Mg$_2$SiGeO$_6$ [C2/m]
functional: LAK
remark: doubtful: it includes the strain energy of another functional's geometry
alloy formation enthalpy from the Cmcm parent compounds MgSiO$_3$ and MgGeO$_3$: 10.20 meV atom⁻¹